According to r2SCAN+rVV10 with HSE06 band edges, a terbium-site vacancy in Rb₂TbScTe₄ (No. 10) (remark: further charges may be stable) has a number of unpaired electrons outside 4f shells in charge state +1 of 0.00, a number of unpaired electrons outside 4f shells in charge state -2 of 1 and a number of unpaired electrons outside 4f shells in charge state -3 of 0.00. According to r2SCAN with HSE06 band edges, lithium substituting for cadmium in Ag₂CdSiSe₂S₂ (No. 5) (at the allowed chemical potentials that minimize its formation energy) has a ΔHf (EF = E_VBM + Eg/2) of 0.11 eV. At the HSE06 level, TiO(SO₄)·H₂O (101) (No. 19) (top layer a half layer of O, then 2 O and O, from the bulk band edges) shows a CBM depth below vacuum of 4.83 eV. According to r2SCAN, Ba₅Bi₂O₁₀ (010) (No. 9) (top layer Ba₂O₂, then O) has a surface energy per unit area of 0.72 J m-2. According to r2SCAN, rock-salt HfC (100) (No. 225) (top layer HfC, then HfC) has an average surface stress (fxx + fyy)/2 (positive in tension) of 3.4 N/m. At the r2SCAN level, Y₅Si₃C (0001) (No. 193) (top layer a half layer of Y₂C, then Y₃Si₃) shows a displacement of surface yttrium atoms away from the middle of the slab of 0.01 angstrom and a displacement of surface carbon atoms away from the middle of the slab of -2.52 angstrom. At the r2SCAN+rVV10 with HSE06 band edges level, interstitial Ag in Ag3AsSe4 (Pmn21) (in the growth that favours it most) (remark: further charges may be stable) shows a defect formation energy at the valence band maximum (q = +1) of -0.18 eV, a defect formation energy at the valence band maximum (q = 0) of 0.69 eV and a defect formation energy at the valence band maximum (q = -1) of 1.48 eV. According to r2SCAN+U, In₃VO₆ (No. 148) has an E_form of -2.05 eV atom⁻¹.